Simulation summary

| Formula | Space group | System | Functional | Remark | Result |
|---|---|---|---|---|---|
| BiF<sub>6</sub>Tl | Fm-3m | ε_[001] = +1.2%, uniaxial | GLLB-SC | doubtful: the differences between the cells may be largely numerical noise or rounding | harmonic average of the effective mass of holes over crystal directions 0.953 mₑ |
| AlCaIrTi | F-43m | - | B1WC | - | bulk modulus B 139 GPa |
| BaBi<sub>2</sub>HfO<sub>6</sub> | R3 | - | r2SCAN | - | CBM effective mass 0.89 mₑ |
| AlCo<sub>2</sub>Si<sub>2</sub> | P-3m1 | (0001) plane strained biaxially by -3% | r2SCAN | - | strain along the (0001) plane normal 1.832 % |
| anticotunnite dilithium oxide | - | pressure: 16 GPa | LAK | doubtful | CBM effective mass 1.16 mₑ |
| Al<sub>3</sub>As<sub>2</sub>GaPSb | Amm2 | - | PET-MAD-S 1.6+D3(BJ) (machine-learned potential) | - | V/N 23.4 Å³/atom |
| Al<sub>5</sub>AuMoTa | Pmm2 | (100) plane strained biaxially by -0.5% | HSE06 | - | density of states within about 0.2 eV of the Fermi energy 0.234 states/eV per atom; strain energy per atom 0.543 meV/atom; mean in-plane stress σ<sub>∥</sub> (positive = tensile) -1.205 GPa |
| Al<sub>4</sub>NbPt<sub>2</sub>Ta<sub>2</sub> | C222 | pressure: 4 GPa | rev-vdW-DF2 | - | calculated electronic band gap 0.00 eV |